DFT results

Mo in Im-3m, interstitial C at the 1/2⟨111⟩ screw dislocation, Burgers vector 1/2⟨111⟩, line along ⟨111⟩, one defect per 8.1 Å of line; PBEsol; nearest-neighbor distance of C in the bulk 1.95 Å; Löwdin charge of C in the bulk -0.71 e
AsGa in F-43m, C_Ga at the As core of the 90° Shockley partial dislocation, Burgers vector 1/6⟨112⟩, line along ⟨110⟩, glide plane (111), core structure: glide set, with the double-period reconstruction, one defect per 16.0 Å of line; r²SCAN; nearest-neighbor distance of C at the dislocation core, charge state -1 2.02 Å; Löwdin charge on C at the dislocation core in charge state -1 -0.50 e; lowest-energy site to core center distance (q = -1) 4.3 Å; excess Voronoi volume, in the undecorated dislocation core, of the lowest-energy site for defect charge -1 -2.2 %